| Formula | Space group | Functional | Bulk modulus [GPa] |
|---|---|---|---|
| LaAuO3 | Pm-3m | SevenNet-l3i5 (machine-learned potential) | 213 |